First-principles data

Task: estimate the HSE06 result for NaIn(CO3)2 [Pbca].
Answer: formation enthalpy -1.62 eV per atom

Task: estimate the r2SCAN+rVV10 result for La<sub>2</sub>Ni<sub>2</sub>I [P6<sub>3</sub>/mmc].
Answer: formation enthalpy -0.77 eV per atom

Task: estimate the HSE06 result for PbHfO<sub>3</sub> [I4cm].
Answer: formation enthalpy -2.56 eV per atom

Task: estimate the r2SCAN+rVV10 result for ZrTi<sub>2</sub>S<sub>6</sub> [P-31m].
Answer: formation enthalpy -1.59 eV per atom